Simulation summary

Calculations on the Σ11 (332)[1-10] symmetric tilt grain boundary in rock-salt ZrN with r²SCAN (remark: a lower structure may exist) yield a nearest-neighbor N-N distance (shortest) of 2.62 Å, a shortest N-Zr contact of 2.13 Å and a nearest-neighbor Zr-Zr distance (shortest) of 2.96 Å.
With r²SCAN, we obtain for the Σ5 (210)[001] symmetric tilt grain boundary in rock-salt TiN a nearest-neighbor N-N distance (shortest) of 2.89 Å, a shortest N-Ti contact of 1.94 Å and a nearest-neighbor Ti-Ti distance (shortest) of 2.89 Å.
Calculations on the (22-41) twin grain boundary in WC-structure TaN with r²SCAN yield a nearest-neighbor N-N distance of 2.59 Å, a smallest N-Ta interatomic separation of 2.03 Å and a nearest-neighbor Ta-Ta distance of 2.71 Å.